vacuum-separated ZrO2 (-111) slab containing 8 cation layers and constructed from the monoclinic structure (space group P21/c), after adsorption of 4 H2O per 44 Å² on each of the two surfaces / r2SCAN+rVV10 (remark: not checked against measurements) / longitudinal surface stress along the 6.76 Å edge of the surface cell (negative if compressive): 1.25 N/m / in-plane surface stress normal to the 6.76 Å lattice vector (positive = tensile): 1.64 N/m / magnitude of the shear component of the surface stress along the 6.76 Å axis: 0.08 N/m